Computed values

Ba₂MnWO₆ (barium manganese tungstate) (#139) by r2SCAN (remark: not the ground state) => V/N 13.8 Å³ per atom
Mo₂ReS₈Sn (#25), Pmm2 atomic arrangement with 57% mixed pairs by r2SCAN+D3(BJ) => lattice parameter along the a axis 3.270 Å, b-axis length 12.03 Å, c-axis length 5.832 Å, density 5.451 g/cm^3, ⟨d_NN⟩ 2.418 Å
AuINi₂O₆ (#146) by HSE06 (remark: doubtful) => heat of formation -0.51 eV/atom
tetragonal CHN (#107), pressurized to 2 GPa by mBJ => calculated band-gap energy 7.44 eV
S (sulfur) (#154), ε_biax = +4.5% in the (112̄0) plane, all other strains zero by LDA (remark: doubtful) => electron effective mass 0.61 m_e
GeO₃Sn (#162) by rev-vdW-DF2 => median energy of optical excitations 4.686 eV
Ag₂AuBa₃Mg₆Pt₃ (#42), (010) biaxial strain, ε = -1.5% by PET-OMAD-S (machine-learned potential) => V/N 23.3 Å³ per atom
F₄HNa₅ (#12), (010) biaxial strain, ε = +0.5% by HSE06 => V/N 12.8 Å³ per atom
CoIr₂PdSi₂ (#156), (0001) biaxial strain, ε = -1% by PET-OMat-S (machine-learned potential) => strain-induced change in total energy 3.076 meV/atom, average in-plane normal stress (+ tensile, − compressive) -3.642 GPa
B₄MnV₂ (#71) by PBEsol => bulk modulus B 286 GPa
CuGe₂O₅ (#2) by PBEsol => maximum atom-resolved spin moment 0.614 Bohr magnetons
Cd₃Nb₄ (#139) by r2SCAN => density 8.609 g/cm^3, ⟨d_NN⟩ 2.849 Å, lattice parameter along the a axis 3.448 Å, c-axis length 23.00 Å, average Cd-site bond length (10 nearest neighbors) 3.056 Å
CdCr₂GeO₆ (#146) by SevenNet-0 (machine-learned potential) => polycrystalline shear modulus in the Voigt-Reuss-Hill approximation 66.20 GPa, polycrystalline Young's modulus (Hill) 176.2 GPa, second-order elastic constant C11 279.2 GPa, second-order elastic constant C12 150.3 GPa, second-order elastic constant C13 118.4 GPa, second-order elastic constant C33 240.5 GPa
Al₄As₄PSb (#44) by r2SCAN => heat of formation -0.37 eV/atom
Fe₂LaPb (#194) by PBEsol => magnetic moment 0.85 μ_B/atom
C₅H₅NO₃S (#14), pressurized to 4 GPa by DD-RSH-CAM => calculated minimum direct energy gap 5.603 eV